{"compound": "step SiCl2SiCl3* → SiCl3* + SiCl2* on the (131) surface of C54-TiSi2 (a < b < c) with Si/Ti termination", "method": "rev-vdW-DF2", "remark": "not checked against measurements", "ΔE_rxn (species adsorbed separately) [eV]": -1.57}
{"compound": "decomposition step of surface-bound cyclic CH2CH2CH2CH2CH to cyclic CH2CH2CH2CHCH plus adsorbed H on Pt(111)", "method": "optB88-vdW//rev-vdW-DF2", "remark": "not checked against measurements", "ΔE_rxn (species adsorbed separately) [eV]": -0.32}
{"compound": "surface reaction SiHBr2(a) → SiBr2(a) + H(a) on the Si termination of hexagonal MoSi2(10-11)", "method": "r2SCAN+rVV10//rev-vdW-DF2", "remark": "not checked against measurements; the surface itself rearranges; a bond is so stretched that an adsorbate may be little more than its pieces", "ΔE_rxn (species adsorbed separately) [eV]": -0.46}
{"compound": "amorphous SiC:H dielectric whose H atomic fraction is 42% (represented by Si40C44H60)", "system": "reaction Si-CH3 + H2S → Si-SH + CH4 of one molecule with one Si-CH3 bond, at one 1.85 Å bond chosen for a low-lying TS, where the attacked Si has 4 C neighbors and the leaving C has 3 H and 1 Si, at 105°, 111° and 116° to the bond", "method": "rev-vdW-DF2 on r2SCAN+rVV10 geometries", "remark": "the same calculation in r2SCAN+rVV10 missed its lab check on reaction energies; the glass is a bond-switching model", "energy change on reaction (starting from the free gas and the empty glass, by-product lost to the gas phase, negative if energetically favoured) [eV]": -0.71}
{"compound": "surface decomposition of AlH2* to AlH* + H* on the Al termination of NiAl(100)", "method": "RPBE//rev-vdW-DF2", "remark": "this method puts whole depositions too far uphill", "ΔE_rxn (species adsorbed separately) [eV]": -0.35}
{"compound": "GaN(0001) with a mixed termination of 75% Ga–OH and 25% Ga–H2O", "system": "etch step *Ga + *OH + HF(g) + HF(g) → *Ga-F + HF(g) + H2O(g) (HF turning OH into H2O, with a second HF as the proton's relay), cell area 1.05 nm²", "method": "RPBE//r2SCAN+rVV10", "remark": "not checked against measurements; the polar slab has an unscreened field; the surface is metastable, as it has a lower form", "ΔE (separated reactants → separated products) [eV]": -0.40, "overall reaction energy at the most favorable site found, separated reactants to separated products [eV]": -0.47, "reaction energy to the adsorbed products, referenced to the separated reactants, excluding desorption [eV]": -0.13, "E_des of both gaseous products [eV]": -0.27}
{"compound": "reaction Ru(acac)2(CO)2* + O* → Ru(acac)(CO)2* + CH3C(O)2CHC(CH3)O* on Ru(10-15)", "system": "acac: acetylacetonate", "method": "rev-vdW-DF2", "remark": "this method puts whole depositions too far uphill", "ΔE_rxn (species adsorbed separately) [eV]": -1.68}
{"compound": "bond scission in SiClF3* yielding SiF3* + Cl* on Si-terminated HfSi(210) (axes chosen so that b < c < a)", "method": "optB88-vdW//rev-vdW-DF2", "remark": "not checked against measurements", "ΔE_rxn (species adsorbed separately) [eV]": -1.47}
{"compound": "reaction Ni(EtCp)* + H* → Ni* + EtCpH* on Al-terminated Ni2Al3(10-11)", "system": "EtCpH: 1-ethylcyclopentadiene", "method": "RPBE//rev-vdW-DF2", "remark": "this method puts whole depositions too far uphill", "ΔE_rxn (species adsorbed separately) [eV]": 1.14}
{"compound": "bond-breaking step N2H4* → NH2NH* + hydrogen adatom on molybdenum (110) with a preadsorbed C6H6 density of 1.1 nm⁻²", "system": "A = 1.75 nm²", "method": "optB88-vdW//rev-vdW-DF2", "remark": "not checked against measurements", "ΔE_rxn (species adsorbed separately) [eV]": -1.38}
{"compound": "bare Cu2O(111)", "system": "reaction InMe3 → InMe2* + Me* (dissociative adsorption), simulation cell of area 1.24 nm²", "method": "RPBE//r2SCAN+rVV10", "remark": "not checked against measurements; the reference surface relaxed to a lower form; the surface rearranged as it relaxed", "ΔE_rxn (separated reactants → product) [eV]": -0.62}
{"compound": "reaction Al(N(CH3)2)(CH3)2* → Al(N(CH3)2)(CH3)* + CH3* on Al-terminated D023-ZrAl3(110)", "method": "rev-vdW-DF2", "remark": "this method puts whole depositions too far uphill", "ΔE_rxn (species adsorbed separately) [eV]": -0.10}
{"compound": "the reaction CH3OH* → CH3* + OH* on Rh(100)", "method": "RPBE//rev-vdW-DF2", "remark": "not checked against measurements", "ΔE_rxn (species adsorbed separately) [eV]": -0.29}
{"compound": "OH-functionalized Si(100)-(2×1) with one OH/H pair on each dimer, identically oriented throughout the row", "system": "reaction O-H* + O-SiH2(NEt2)* → (O)2SiH2* + HNEt2 (later ligand exchange; following O-H* + SiH2(NEt2)2 → O-SiH2(NEt2)* + HNEt2; the grafted Si is bonded to one O of the surface), simulation cell of area 1.18 nm²", "method": "HSE06-D3(BJ)//r2SCAN+rVV10 with a ωB97M-V cluster correction", "remark": "not checked against measurements; may be largely strain", "energy of reaction including desorption of the gaseous product [eV]": 0.22, "reaction energy with the products still adsorbed [eV]": -0.19, "E_des of the gas-phase product [eV]": 0.41}
{"compound": "amorphous phase of TeO2", "system": "reaction Te-O + H2O → Te-OH + H-O of one molecule with one Te-O bond, attack at the Te of one TeO3 unit, 1.88 Å bond picked for low final-state energy, leaving O shared by 2 Te with a bridging angle of 129°", "method": "PBE0-D3(BJ) on r2SCAN+rVV10 geometries", "remark": "the same calculation in r2SCAN+rVV10 missed its lab check on reaction energies; a learned potential made the glass; the molecule splits at another bond first; the attacked bond doesn't fully break", "ΔE_rxn (vs. free molecule + empty glass, negative = favourable) [eV]": -0.67}
{"compound": "amidinate ligand transfer to the Al/Ru-terminated RuAl(110) surface (AlH(Me-amd)* → AlH* + Me-amd*)", "system": "Me-amd: N,N'-dimethylacetamidinate", "method": "optB88-vdW//rev-vdW-DF2", "remark": "this method puts whole depositions too far uphill", "ΔE_rxn (species adsorbed separately) [eV]": 0.72}
{"compound": "anatase TiO2(001) ALD starting surface with 4.7 terminal hydroxyls (OH) per nm²", "system": "reaction O-H* + O-Ti(OMe)3* → (O)2Ti(OMe)2* + MeOH (later ligand exchange; following O-H* + Ti(OMe)4 → O-Ti(OMe)3* + MeOH; the grafted Ti is bonded to one O and one OH of the surface), surface supercell of 1.28 nm²", "method": "HSE06-D3(BJ)//r2SCAN+rVV10", "remark": "not checked against measurements; may be largely strain; other bonds change too", "overall reaction energy, products separated [eV]": 1.23, "desorption energy of the gas-phase product [eV]": 0.43}